When FrNa2AsO4 (space group I-42m) is calculated with r2SCAN meta-GGA, the lowest zone-centre optic mode frequency (negative when imaginary) is 70.13 cm⁻¹, the direction-averaged optical dielectric constant is 2.706, the long-wavelength index of refraction (isotropic average) is 1.645 and the Δn (n_e − n_o) is 0.006.
We ran HSE06 hybrid DFT on NiAg7 (space group Fm-3m) (remark: without LO-TO splitting) and found that its highest optical phonon frequency at Γ is 182 cm⁻¹.
When W4TiC5 (space group Amm2) is calculated with DFT (PBEsol), the average DOS within approximately ±0.2 eV of the Fermi level is 0.546 states/eV per atom, the G_VRH is 228.3 GPa, the Young's modulus E in the Hill approximation is 565.3 GPa, the Poisson's ratio ν_H in the Hill approximation is 0.238, the longitudinal sound velocity v_l (polycrystalline) is 6.993 km/s and the v_t (polycrystal) is 4.100 km/s.
When ZrV3C4 (space group Pm-3m) is calculated with DFT (PBEsol), the density ρ is 6.197 g/cm^3, the ⟨d_NN⟩ is 2.139 Å, the length of lattice vector a is 4.278 Å and the average distance from the Zr site to its 6 nearest neighbors is 2.139 Å.
When TiNb2Sb (space group P4_2/mmc) is calculated with r2SCAN+D3(BJ)-ATM+SOC, the formation energy is -0.4 eV atom⁻¹.
When half-Heusler NbIrSn (-0.8% biaxial strain parallel to (001)) is calculated with optB86b-vdW, the strain energy E_s is 2.201 meV atom⁻¹ and the average of the two in-plane principal stresses (tension taken as positive) is -2.164 GPa.
When Lu2S2Te (space group Immm) is calculated with DFT (PBEsol), the highest phonon frequency at q = 0 for the cell used in the calculation is 326.4 cm⁻¹.
When Y2Ni2Ga (space group Immm) (+0.75% biaxial strain parallel to (001)) is calculated with HSE06 hybrid DFT, the lowest zone-centre optic mode frequency (negative when imaginary) is 124.5 cm⁻¹.